Simulation summary

Ga vacancy near the interface of Al2O3 on GaN(0001), 6.1 Å into the GaN from interface 1, the Ga face, (0001), of GaN against Al2O3, at a site bonded to 4 N, Fermi level at the VBM of GaN, against α-Ga
functional: HISS
remark: one site in one model; a hybrid's energy for a metal is a doubtful reference; not checked against measurements
formation energy, charge state 0: 8.07 eV
formation energy, charge state -1: 9.86 eV
formation energy, charge state -2: 12.13 eV